{"formula": "pristine surface of amorphous Al2O3", "case": "surface Al atom (bonded to 3 O, and to C of the adsorbate; level with the adsorbate-free surface's top heavy atom) beside intact adsorbed InMe3, coverage = 0.90/nm2", "xc": "r²SCAN ΔSCF on r²SCAN+rVV10 geometries", "remark": "its lab check passed, but had no case like this; one small patch, and a learned potential made the glass; partly dissociated, with a bond stretched by over 18%; its calibration, in a metal, may not carry over; at best metastable, as a reacted form is lower", "Al 2p3/2 binding energy (referenced to the vacuum level of the adsorbate-free surface, calibrated to one measured line) [eV]": 78.78}